| Formula | Symmetry | System | Functional | Remark | Result |
|---|---|---|---|---|---|
| NbC | Fm-3m | in tension along [111], other stresses relaxed | RPBE | not checked against measurements; in r2SCAN an instability sets in before the peak | engineering tensile strain at the peak stress 35 % |
| NiF2(110) | - | reaction Ni* + 2 F* + Ga(NMe2)3(g) → Ni vacancy + NiF(NMe2)(g) + GaF(NMe2)2(g) at a top Ni atom (originally bonded to 5 F), 1.20 nm² cell | r2SCAN+rVV10 | this method missed its lab check on which materials etch | overall reaction energy per atom removed 5.03 eV |